Within HSE06 hybrid DFT, a near-interface V_Ga for Si3N4 on polar-face Al0.25Ga0.75N (3.9 Å into Al0.25Ga0.75N from interface 2, N-face Al0.25Ga0.75N (000-1) / Si3N4, 4-fold N coordination) (remark: one site in one model) is found to have a net spin moment (charge state -1) of 2 μB, a shortest distance across the vacancy, N-N (charge state -1) of 3.44 Å and a largest Hirshfeld spin of one atom, on N (charge state -1) of 0.74 μB. a short-circuited Ru(0001)/ZrO2(111)/Ru(0001) capacitor with a polar Pca2_1 film (6 cation planes thick, hcp Ru strained to fit the film, abrupt single-domain model, polarization counted from cubic fluorite, with 1 O removed for each outermost cation at its top interface, polarized toward the top interface, planes counted from the interface that the polarization points away from) was studied in r²SCAN+rVV10 (remark: not checked against measurements), where its mean cation Bader charge in cation plane 1 equals 2.57 e, its mean cation Bader charge in cation plane 2 equals 2.68 e, its mean cation Bader charge in cation plane 3 equals 2.68 e, its mean cation Bader charge in cation plane 4 equals 2.68 e, its mean cation Bader charge in cation plane 5 equals 2.67 e and its mean cation Bader charge in cation plane 6 equals 2.03 e. Within HISS, a complex of a C substitutional and a C substitutional in elemental silicon-I (net magnetization 1 μB (q = -1), 0 μB (q = -2)) (remark: the pair isn't bound at some charges; such barriers missed their lab check, and real ones can be far lower) is found to have a classical capture barrier from the configuration-coordinate curves (electron capture at charge -1) of 0.00 eV, a Marcus capture barrier (electron capture at charge -1) of 0.00 eV and a Marcus capture barrier (hole capture at charge -2) of 1.63 eV. An O atom (bonded to 1 In and 2 Ga; 2.52 Å from the defect) at an O vacancy holding one H (charge -1; as H on metal; the missing O was bonded to 1 In and 2 Ga; nearest metals In at 1.7 Å, Ga at 1.9 Å, Ga at 1.9 Å, Ga at 3.2 Å and Ga at 3.6 Å) in amorphous In-Ga-Zn-O (In:Ga:Zn = 1:4:1) was studied in r2SCAN meta-GGA (remark: not checked against measurements; a learned potential made the glass; metals trap two of the electrons, and in HSE06 such forms are almost never as stable as charge +1; without the cell's charged background, about 0.2 eV higher per unit of positive charge; with the core hole its sign may differ), where its initial-state O 1s binding-energy shift (relative to its element's mean in the defect-free film) equals -0.07 eV and its initial-state O 1s binding-energy shift (relative to the same atom without the defect) equals -0.46 eV. Within r²SCAN+rVV10, polar orthorhombic (Pca21) HfO2 with Y on 6.25% of the cation sites and W on 3.12% of the cation sites (stress-free, one quasi-random Hf29Y2WO64 cell) is found to have a density of 10.201 g/cm³ and an effective polar phonon frequency of 304 cm-1. Within DD-r²SCAN, a complex of a vacant Si site and Cl on the C site in 4H-carborundum (on a hexagonal C lattice site and a quasi-cubic Si lattice site, total spin moment 1 μB in the 0 charge state and 0 μB in the -1 charge state) (remark: such values missed their lab check) is found to have an emission width at 0 K (electron capture at charge 0) of 0.42 eV and an emission width at 0 K (hole capture at charge -1) of 0.38 eV. Within transition-state theory on HSE06-D3(BJ)//r²SCAN+rVV10 with a ωB97M-V cluster correction, the etch step (*Ge)(*GeF)2GeF + HF(g) → (*GeF)2GeF2 + *GeH (HF breaking the Ge-Ge back bond) on F-covered Ge(110) with one adatom bound to each topmost Ge (cell area 1.36 nm²) (remark: r2SCAN+rVV10 missed its lab check on barriers) is found to have a log10 of the rate of crossing the barrier in s⁻¹ (from the gas at 1 Torr, per free site, 25 °C) of -18.3, a log10 of the rate of crossing the barrier in s⁻¹ (from the gas at 1 Torr, per free site, 250 °C) of -9.0, a log10 of the rate of crossing the barrier in s⁻¹ (from the gas at 1 Torr, per free site, 600 °C) of -4.0, a log10 of the rate constant of crossing the barrier in s⁻¹ (from the adsorbed state, 25 °C) of -13.3, a log10 of the rate constant of crossing the barrier in s⁻¹ (from the adsorbed state, 250 °C) of -2.1 and a log10 of the rate constant of crossing the barrier in s⁻¹ (from the adsorbed state, 600 °C) of 3.9. Vacancy-mediated migration of K in hexagonal niobium(III) nitride (space group P-6m2, no. 187) (replacing niobium, with a niobium-site vacancy as its partner) was studied in RPBE on r²SCAN geometries (remark: not checked against measurements; a structure wasn't relaxed in its final electronic state), where its solute-vacancy binding energy (positive if they attract) equals 0.82 eV. Within HSE06 at r²SCAN's lattice, Mg on Ga's site next to N on P's site in zinc-blende GaP (space group F-43m) (charge -1, C3v symmetry, local vibrational mode: the 2nd highest of 3, mainly a stretch of Mg-N) is found to have a harmonic wavenumber (64-site cell, one k-point) of 503 cm-1. Within LDA on r²SCAN+rVV10 geometries, a freestanding (0001)-oriented film of wurtzite ZnO (P63mc, 7 cation layers thick) (2×2 cell, with 2 × (OH⁻ added on the positive face and H⁺ added on the negative face), doped with 1 Ga for Zn and 1 N for O per 36 Å² cell, dopants in the outermost cation layer at the polarization's positive face) (remark: not checked against measurements) is found to have a solution energy (taking up β-Ga2O3 and NH3 and giving off wurtzite ZnO and H2O) of 1.075 eV per Ga. Hf0.75Zr0.25O2 (polar orthorhombic Pca2₁) doped with Ga on 6.25% of the cation sublattice and charge-balanced by vacancies on 1.56% of O sites (stress-free, one Hf23Zr7Ga2O63 SQS, homogeneous ferroelectric reversal, oxygen shifting across the cation planes via the Pbcm phase) was studied in r²SCAN+rVV10, where its mean travel of the anions relative to the cations equals 0.737 Å and its effective charge of an anion over its travel equals -2.03 e. Within PBE0-D3(BJ)/SMD//B3LYP-D4 with no outer waters, the aqueous equilibrium [Ni(H2O)6]²⁺ + C6H18N4 ⇌ [Ni(C6H18N4)(H2O)2]²⁺ + 4 H2O (ligand, in any protonation state: triethylenetetramine) (remark: the same calculation in ωB97M-V/SMD missed its lab check; the method's mean absolute error on like measurements is 10.0 log units) is found to have a log10 of the binding constant at 25 °C of 29.6. Al(CH3CH(CH2)CH3)I* → AlI* + CH3CH(CH2)CH3* on the Al-terminated D0_23-ZrAl3(110) surface was studied in harmonic transition-state theory on RPBE//rev-vdW-DF2, where its log10 of the forward rate constant in s⁻¹ (200 °C) equals 6.9, its log10 of the forward rate constant in s⁻¹ (300 °C) equals 7.8, its log10 of the forward rate constant in s⁻¹ (400 °C) equals 8.5 and its log10 of the backward rate constant in s⁻¹ (300 °C, per site at unit coverages) equals 10.5. The reaction Ni* + 2 F* + 2 C2H6(g) → Ni vacancy + Ni(C2H5)2(g) + 2 HF(g) at a top Ni atom (originally bonded to 5 F) on NiF2 (110) surface (1.20 nm² supercell) was studied in ωB97M-V//r²SCAN+rVV10 (remark: r2SCAN+rVV10 missed its lab check on which materials etch), where its overall reaction energy per atom removed equals 7.93 eV. an extra H atom in amorphous Cu60Zr40 (mean over cells, without zero-point energy) was studied in PBEsol on rescaled r²SCAN geometries (remark: the same calculation in r2SCAN missed its lab check on diffusion barriers; for H in metallic glasses such barriers are mostly above the measured ones; a learned potential made the glass), where its activation energy of permeation (per atom, from H2 gas) equals -0.22 eV and its activation energy of diffusion equals 0.75 eV. Within HSE06 hybrid DFT, Ga on Al's site next to Ga on Al's site in alpha-Al2O3 (space group R-3c) (charge +1, spin 1/2, about C1 symmetry, nucleus: O with 3 Al at 1.85 to 2.01 Å and 1 Ga at 1.89 Å, 2.89 Å from the atom with the most spin) is found to have an isotropic ¹⁷O hyperfine coupling a of -0.46 MHz, an axial ¹⁷O hyperfine coupling b (A∥ = a + 2b) of -4.20 MHz, a quadrupole coupling eQVzz/h of ¹⁷O of -3.04 MHz, a field-gradient asymmetry η of 0.88, a net spin on the atom (in its Voronoi cell) of 0.021 electrons and a net p spin on the atom (in its PAW sphere) of 0.020 electrons. Within ωB97M-V/SMD//B3LYP-D4, the cleavage of the Sc–N bond by H3PO4 in water for the Sc(OH)2(H2O)-NHSc(OH)2(H2O) cluster model of ScN (3 additional explicit waters, etchant concentration 1 mol/L, via initial coordination of the entering group to the metal) (remark: this method missed its lab check; the change with temperature is unreliable; the metal has fewer neighbors than in many solids, so may react far more easily than its film; the metal may hold too few waters; ωB97M-V's barriers on metals are below measured ones; forms with a further bridge, which can be much lower, were left out) is found to have a Gibbs energy barrier at 80 °C (largest rise from the reactants or any minimum reached first, even off the path) of 66.7 kJ/mol, a log10 of the Eyring rate per bond in s⁻¹ (80 °C, 1 mol/L of etchant) of 3.0, a Gibbs energy barrier at 160 °C (largest rise from the reactants or any minimum reached first, even off the path) of 67.2 kJ/mol and a log10 of the Eyring rate per bond in s⁻¹ (160 °C, 1 mol/L of etchant) of 4.8. A C atom (bonded to 3 H and C; C-C 1.53 Å) of intact adsorbed acetylacetone (enol) on hydroxyl-terminated wurtzite ZnO(0001) with bridging OH at a surface density of 5.6 nm⁻² (surface coverage 0.92 nm⁻²) was studied in r²SCAN ΔSCF on r²SCAN+rVV10 geometries (remark: not checked against measurements; the slab has an unscreened polarization field; at best metastable, as a reacted form is lower; a bond of the surface opens), where its core-level C 1s binding-energy shift (relative to C bonded to 3 H and C in gaseous Hacac, 1.49 Å from its heavy neighbour) equals -3.13 eV, its initial-state part of the C 1s shift (relative to C bonded to 3 H and C in gaseous Hacac, 1.49 Å from its heavy neighbour) equals -1.87 eV and its final-state (screening) part of the C 1s shift (relative to C bonded to 3 H and C in gaseous Hacac, 1.49 Å from its heavy neighbour) equals -1.26 eV. An O atom (bonded to 1 Si at 1.66 Å and 2 Hf at 2.14 to 2.44 Å; 1.7 Å from the defect's centre; 0.4 Å into the amorphous HfO2 from the SiO2/HfO2 interface nearest the channel's upper face) at an O vacancy (charge 0; 0.1 Å into the amorphous HfO2 from the SiO2/HfO2 interface nearest the channel's upper face) in a stack of HfO2/SiO2 (IL)/Si(001) was studied in HSE06 ΔSCF (remark: atoms' shifts narrowly missed their lab check; one small model of the interface; includes a wider rearrangement of the stack; atoms move off their sites), where its core-level O 1s binding-energy shift (relative to the same atom without the defect) equals 0.32 eV. An O atom (bonded to 4 Ga; to 3 Ga without the defect; 3.15 Å from the defect) at an O vacancy holding two H (charge +2; as one H on metal and a hydroxyl; the missing O was bonded to 3 Ga; nearest metals Ga at 1.9 Å, Ga at 2.3 Å, Ga at 2.5 Å, Ga at 2.7 Å and Ga at 2.9 Å) in amorphous Ga2O3 was studied in r2SCAN meta-GGA (remark: such values missed their lab check; a learned potential made the glass), where its quadrupole coupling C_Q of ¹⁷O equals -2.01 MHz and its field-gradient asymmetry η equals 0.84. An O atom (neighbours Ga at 1.77 Å (which has 3 O), Zn at 1.96 Å (4 O), Zn at 2.02 Å (4 O); 1.86 Å from the defect) at an O vacancy (charge +2; the missing O was bonded to 1 Ga and 2 Zn; nearest metals Zn at 2.0 Å, Ga at 2.0 Å, Zn at 2.5 Å, Zn at 3.2 Å and Ga at 3.2 Å) in amorphous oxide of Ga and Zn in the atomic ratio 1:5 (spectrum broadened by 1 eV, photon energies calibrated using the experimental ZnO peak) was studied in r²SCAN with a full core hole (remark: such values missed their lab check; a learned potential made the glass), where its onset of the O K-edge absorption (where the cross-section reaches 0.25 Mb) equals 530.92 eV, its centroid of the O K-edge absorption (over 528 to 548 eV) equals 538.66 eV, its peak energy of the O K-edge absorption (1st of 5 peaks) equals 532.5 eV, its peak energy of the O K-edge absorption (2nd of 5 peaks) equals 534.5 eV, its peak energy of the O K-edge absorption (3rd of 5 peaks) equals 537.5 eV and its peak energy of the O K-edge absorption (4th of 5 peaks) equals 543.1 eV. Within harmonic transition-state theory on optB88-vdW//rev-vdW-DF2, the reaction Hf(NH3)I2* → HfI2* + NH3* on Hf/N-terminated HfN(100) (remark: the same calculation in rev-vdW-DF2 missed its lab check on barriers) is found to have a log10 of the forward rate constant in s⁻¹ (200 °C) of 6.5, a log10 of the forward rate constant in s⁻¹ (300 °C) of 7.6, a log10 of the forward rate constant in s⁻¹ (400 °C) of 8.4 and a log10 of the backward rate constant in s⁻¹ (300 °C, per site at unit coverages) of 5.9. Interstitial P in rhombohedral Bi3 Sb1 Te6 (space group R-3m, no. 166) (ordered alloy, under the most favorable growth conditions for the defect, Δμ_P = 0 eV relative to the elemental phase) was studied in r²SCAN+rVV10 with HSE06 band edges (remark: a lower state may be missing; not checked against measurements), where its formation energy with Fermi level in mid gap equals 2.08 eV. A Ga atom (bonded to 4 O at 1.79 to 1.93 Å) in amorphous In-Ga-Zn-O (In:Ga:Zn = 4:1:1) (quenched, defect-free, sample ID 5) was studied in HSE06 on r²SCAN geometries (remark: such values missed their lab check; a learned potential made the glass), where its quadrupole coupling C_Q of ⁷¹Ga equals 26.9 MHz. Within optB88-vdW//rev-vdW-DF2, the decomposition of surface-bound Si2H6 to surface-bound SiH3SiH2 and H on Mo(321) with 10.8 coadsorbed F atoms per nm² (supercell area of 1.11 nm²) (remark: the same calculation in rev-vdW-DF2 missed its lab check on clean surfaces' barriers; an adsorbate has partly split; an adsorbed state may be short-lived; it may split as it lands; the saddle is mainly another motion than the bond's breaking) is found to have an activation barrier from the adsorbed reactant of 0.13 eV. Within r2SCAN meta-GGA, a Ga atom (bonded to 4 O at 1.80 to 1.94 Å) in amorphous oxide of In and Ga in the atomic ratio 1:1 (quenched, defect-free, sample ID 5) (remark: such values missed their lab check; a learned potential made the glass) is found to have a quadrupole coupling C_Q of ⁷¹Ga of -27.8 MHz and a field-gradient asymmetry η of 0.83. the decomposition of CoH(PF3)4* to CoH(PF3)3* + PF3* on H-covered Co/Si-terminated CoSi(100) at 10.2 H/nm² (supercell area of 1.56 nm²) was studied in rev-vdW-DF2 (remark: this method missed its lab check on clean surfaces' barriers; only an estimate, as no saddle converged; the clean surface's value is doubtful), where its energy of the transition state less that on the clean surface, both relative to the gas equals 1.83 eV. Within r2SCAN meta-GGA, hexagonal tungsten monocarbide (space group P-6m2, no. 187) (WC-type crystal, [10-11] tensile test, cell otherwise free to relax) is found to have a volume change (at 13.8% tensile strain) of 7.8 % and a volume change (at 15% tensile strain) of 8.2 %. An added O atom (bonded to 1 Si at 1.61 Å and 1 Al at 1.75 Å with an angle of 133°; 0.4 Å into the amorphous SiO2 from the interface) at interstitial O (charge 0; 0.4 Å into the amorphous SiO2 from the interface) in a stack of a-Al2O3/a-SiO2 stack was studied in HSE06 ΔSCF (remark: atoms' shifts narrowly missed their lab check; one small model of the interface; includes a wider rearrangement of the stack; atoms move off their sites; a lower structure may be missing; includes this model's interface dipole), where its core-level O 1s binding-energy shift (relative to the mean line inside the amorphous Al2O3 without the defect) equals -0.26 eV. atomic C adsorbed on Al/Co-terminated CoAl(110) precovered with 6.6 CO per nm² (0.91 nm² cell) was studied in rev-vdW-DF2 (remark: this method missed its lab check on clean surfaces; the layer rearranges into a higher form than its reference, and a lower one may exist), where its formation energy (against CH4(g) and H2(g)) equals 2.00 eV and its change in adsorption energy from the clean surface (positive if weaker) equals 0.52 eV. Within r²SCAN on HSE06 geometries, Si on La's site in hexagonal La2O3 (space group P-3m1) (charge 0, spin 1/2, about Cs symmetry, nucleus: La with 7 O at 2.33 to 2.84 Å, 3.8 Å from the atom with the most spin) (remark: hardly checked against measurements for such a metal; this charge is never the stable one; probably depends on the cell's size; the orbital term is left out, and may be large; the isotropic part lacks core polarization) is found to have an isotropic ¹³⁹La hyperfine coupling a of 58.4 MHz and an axial ¹³⁹La hyperfine coupling b (A∥ = a + 2b) of 4.59 MHz. gaseous ZnCl(OCH2CF3) (name: chloro(2,2,2-trifluoroethoxo)zinc) was studied in G0W0@ωB97X-D3(BJ)//ωB97X-D3(BJ) (remark: not checked against measurements), where its binding energy of occupied level 8 (counted from the highest, with levels of like energy grouped) equals 15.7 eV, its binding energy of occupied level 9 (counted from the highest, with levels of like energy grouped) equals 16.3 eV, its binding energy of occupied level 10 (counted from the highest, with levels of like energy grouped) equals 16.7 eV, its binding energy of occupied level 11 (counted from the highest, with levels of like energy grouped) equals 17.4 eV, its binding energy of occupied level 12 (counted from the highest, with levels of like energy grouped) equals 18.3 eV and its binding energy of occupied level 13 (counted from the highest, with levels of like energy grouped) equals 18.6 eV.